Computed values

Formula & Space group & Case & Functional & Remark & Result \\
\hline
intermetallic Mg$_{2}$La$_{3}$Al$_{7}$ & R$\bar{3}$m, rhombohedral & Zn dopant on an Al site (Zn$_{Al}$) (7-fold site), 1-in-28 replacement & r²SCAN & - & density of states N(E) averaged over approximately E$_{F}$ ± 0.4 eV 0.394 states/eV per atom \\
GaIn$_{2}$As$_{2}$Sb & I$\bar{4}$m2, tetragonal & Hf dopant on an In site (Hf$_{In}$), 1-in-10 replacement & r²SCAN & - & lattice parameter along the a axis 4.316 Å; lattice parameter c 18.52 Å; ⟨d$_{NN}$⟩ (dopant site, 4-fold coordination) 2.683 Å; change in average atomic volume 0.517 % \\
iron silicide (Fe$_{11}$Si) & C2/m, monoclinic & Co dopant on a Fe site (Co$_{Fe}$) (site 1 of 5), 1-in-33 replacement & optPBE-vdW & - & density of states N(E) averaged over approximately E$_{F}$ ± 0.4 eV 0.910 states/eV per atom; degree of spin polarisation around E$_{F}$ 2.99 %; M$_{tot}$ per cell 72.09 Bohr magnetons; highest spin magnetic moment among all atomic sites 2.374 Bohr magnetons \\
L12 Rh$_{3}$Ti & - & Mo dopant on a Rh site (Mo$_{Rh}$), 1-in-24 replacement & r²SCAN & - & substitutional energy 0.95 eV \\
CoIrCu₄In₆ & C2/m & - & PBEsol & - & volume 16.0 Å³/atom \\
delafossite CuAlO2 & R-3m & Tl substituting for Al, 1 in 16 & r²SCAN & - & substitutional energy 8.34 eV \\
InAgSeO$_{5}$ & C2/c, monoclinic & neutral vacant In site (Va$_{In}$), 32 atoms per supercell & r²SCAN & - & M$_{tot}$ per cell 3.001 Bohr magnetons; highest spin magnetic moment among all atomic sites 0.510 Bohr magnetons \\
TiNi2Si2 & P4/nmm & (100) surface, 5.4 Å film & vdW-DF3-opt1 & doubtful: it includes the strain energy of another functional's geometry & E$_{surf}$ 2.23 J/m² \\
intermetallic Ca$_{3}$Ni$_{4}$Cu$_{4}$ & I$\bar{4}$2m, tetragonal & Ag dopant on a Cu site (Ag$_{Cu}$), 1-in-12 replacement & HSE06 & doubtful: it includes the strain energy of another functional's geometry & substitutional energy 0.10 eV \\
intermetallic Mg$_{3}$Sc$_{2}$Au$_{2}$Zn & P$\bar{4}$m2, tetragonal & Ga dopant on a Zn site (Ga$_{Zn}$), 1-in-4 replacement & PBEsol & - & substitutional energy -0.42 eV \\
FePO$_{4}$ & P$\bar{1}$, triclinic & neutral vacant O site (Va$_{O}$) (site 3 of 4), 36 atoms per supercell & PBEsol & - & M$_{tot}$ per cell 0.000 Bohr magnetons; highest spin magnetic moment among all atomic sites 3.782 Bohr magnetons \\
Nb2CN & Cmc21 & - & SevenNet-0 (machine-learned potential) & - & volume 11.5 Å³/atom \\